Simulation summary

antiperovskite Ni3InN by r²SCAN → TCR at 300 K 0.37 % per K, ρ(77 K) 3.9 μΩ cm, 8 nm wire resistivity at 300 K along the best of three axes 44 μΩ cm, electronic mean free path λ at T = 300 K weighted by contribution to the current 11 nm, Drude momentum relaxation time at 300 K 21 fs, Wiedemann–Franz estimate of κe at T = 300 K 29 W m⁻¹ K⁻¹
cubic CuAl5S8 in F-43m, No. 216 by r²SCAN → C11 138 GPa, C12 78.1 GPa, C44 72.1 GPa